Calculated properties

(11-20)-oriented InGaS$_3$ surface (#161), 6.4 Å film | DFT (PBEsol) | nearest-neighbor distance averaged over all atoms: 2.351 Å | z$_{max}$ − z$_{min}$ of the slab's atomic positions: 5.521 Å | minimum nearest-neighbour distance: 2.248 Å